Simulation summary

Q: What does r2SCAN+rVV10 shifted to the HSE06 gap give for Sn₃CaTe₄ (#65)?
A: The refractive index at 589 nm (along a) is 4.80, the refractive index at 589 nm (along b) is 4.17 and the refractive index at 589 nm (along c) is 4.86.

Q: What does r2SCAN give for In₆Ag₆Ba (#71)?
A: The electrons per atom (filled shells, In 5p) is 2.3 and the band centre from the Fermi level (filled shells, In 5p) is -3.04 eV.